Task: estimate the r²SCAN+rVV10 result for ordered RbI<sub>0.5</sub>Br<sub>0.5</sub> (R-3m).
Answer: net magnetization 0.00 μB/atom